{"formula": "La-Rh compound La7Rh3", "sg": "P6_3mc, no. 186", "case": "substitutional Co on the Rh site (Co_Rh), 1 out of 12", "xc": "DFT-PBEsol", "theoretical energy gap between occupied and unoccupied states [eV]": 0.000}
{"formula": "germanium monosulfide (GeS)", "sg": "R3m, no. 160", "case": "substitutional P on the S site (P_S), 1 out of 16", "xc": "DFT (LDA)", "theoretical energy gap between occupied and unoccupied states [eV]": 0.000}
{"formula": "Mg-In-Bi compound MgInBi", "sg": "F-43m, no. 216", "case": "neutral interstitial In (In_i), cell size N_atoms = 24", "xc": "AM05", "theoretical energy gap between occupied and unoccupied states [eV]": 0.000}
{"formula": "wurtz-stannite Ag2CdSiS4", "case": "substitutional Pt on the Cd site (Pt_Cd), 1 out of 4", "xc": "r²SCAN+rVV10", "theoretical energy gap between occupied and unoccupied states [eV]": 0.483}
{"formula": "magnesium vanadium oxide MgVO3", "sg": "Cmcm, no. 63", "case": "substitutional In on the Mg site (In_Mg), 1 out of 6", "xc": "v2-sregTM", "theoretical energy gap between occupied and unoccupied states [eV]": 0.128}
{"formula": "In2Ga5P3Sb4", "sg": "R3m, no. 160", "case": "substitutional Ge on the Sb site (Ge_Sb) (site 1 of 4), Ge doping level: 8.33%", "xc": "r²SCAN+SOC", "theoretical energy gap between occupied and unoccupied states [eV]": 0.000}
{"formula": "Ga7PAs2Sb4", "sg": "Cm, no. 8", "case": "substitutional S on the As site (S_As) (site 2 of 2), 1 out of 6", "xc": "DFT-HSE06", "theoretical energy gap between occupied and unoccupied states [eV]": 0.000}
{"formula": "Al7P2As3Sb2", "sg": "R3m, no. 160", "case": "neutral Al on the As site (Al_As) (site 1 of 3), cell size N_atoms = 56", "xc": "DFT-r2SCAN", "theoretical energy gap between occupied and unoccupied states [eV]": 0.000}
{"formula": "ScGa3Al3N7", "sg": "Cm", "case": "neutral N vacancy (site 5 of 7), 42-atom cell", "xc": "DD-RSH-CAM", "theoretical energy gap between occupied and unoccupied states [eV]": 1.721, "cell spin magnetic moment [Bohr magnetons]": 1, "maximum site-projected spin moment [Bohr magnetons]": 0.152}
{"formula": "radium iridium nickel oxide Ra2IrNiO6", "sg": "Fm-3m, no. 225", "case": "neutral interstitial Ni (Ni_i), cell size N_atoms = 30", "xc": "N12", "remark": "doubtful: the moment doesn't fit the electron count, so bands are partly filled on this k-mesh", "theoretical energy gap between occupied and unoccupied states [eV]": 0.000}
{"formula": "YCrO4F", "sg": "C2/m, no. 12", "case": "substitutional Br on the O site (Br_O) (site 1 of 3), 1 out of 16", "xc": "r²SCAN+rVV10", "theoretical energy gap between occupied and unoccupied states [eV]": 0.892}
{"formula": "In2Al3As2Sb3", "sg": "Cm, no. 8", "case": "substitutional Se on the As site (Se_As) (next to 1 Al and 3 In), 1 out of 6", "xc": "GAM", "theoretical energy gap between occupied and unoccupied states [eV]": 0.000}
{"formula": "NiSb15Te12", "sg": "Cm, no. 8", "xc": "DFT-HSE06", "theoretical energy gap between occupied and unoccupied states [eV]": 0.000}
{"formula": "magnesium cadmium zinc oxide Mg3Cd4ZnO8", "sg": "Pmm2, no. 25", "case": "substitutional F on the O site (F_O) (next to 5 Cd and 1 Zn), F doping level: 12.5%", "xc": "MS2", "theoretical energy gap between occupied and unoccupied states [eV]": 0.000}
{"formula": "Ba4Al5", "sg": "P63/mmc", "xc": "DFT-PBEsol", "theoretical energy gap between occupied and unoccupied states [eV]": 0.000}
{"formula": "antiperovskite Sr3SnO", "sg": "Pm-3m, no. 221", "case": "substitutional Lu on the Sr site (Lu_Sr), 1 out of 24", "xc": "TM", "theoretical energy gap between occupied and unoccupied states [eV]": 0.000}